crystal  symmetry  system  method  remark  highest phonon wavenumber at q = 0 (without LO–TO splitting) [1/cm]
As3 S1 Sc4  Cmmm, No. 65  -  SevenNet-l3i5 (machine-learned potential)  without LO-TO splitting  239
Au6 Ni2 Ta1  C2/m, No. 12  -  MACE-MPA-0 (machine-learned potential)  without LO-TO splitting  166
Cu5 Ni1 Pt4  P4/mmm, No. 123  -  PET-OMat-S (machine-learned potential)  without LO-TO splitting  251
Se6 Sn2 Zr1  P$\bar{3}$m1, No. 164  -  rev-vdW-DF2  without LO-TO splitting  249
Al2PAs  P-4m2  on the lattice of Ga2PAs  CHGNet 0.3.0 (machine-learned potential)  without LO-TO splitting  322
Po1 Sn1  F$\bar{4}$3m, No. 216  -  GGA-PBEsol  without LO-TO splitting  103
Au1 K1 O8 Se2  P$\bar{1}$, No. 2  -  GGA-PBEsol  without LO-TO splitting  950
O5 Pb1 Rh1 Sr2  Immm, No. 71  -  PET-MAD-S 1.6 (machine-learned potential)  without LO-TO splitting  658
Cd3 S4 Sn1  Pm, No. 6  -  GGA-PBEsol  without LO-TO splitting  303
NbCr5  Cmmm  -  GGA-PBEsol  without LO-TO splitting  339
Ir5 Pd1  P4/mmm, No. 123  -  PET-OMat-S (machine-learned potential)  without LO-TO splitting  191
Cd2SiTe4  I-42m  -  AM05  without LO-TO splitting  362
ordered Al$_{0.25}$Sc$_{0.5}$In$_{0.25}$N  P2/m, No. 10  -  GGA-PBEsol  without LO-TO splitting  677
Ag3 Ce1 Sb2  P$\bar{3}$m1, No. 164  -  SevenNet-0 (machine-learned potential)  without LO-TO splitting  123
Cd2 Pb2 Se5 Zn1  Cm, No. 8  -  MACE-MPA-0 (machine-learned potential)  without LO-TO splitting  189
Fe1 P2 Rh1  P2$_{1}$/m, No. 11  -  PET-OMat-S (machine-learned potential)  without LO-TO splitting  445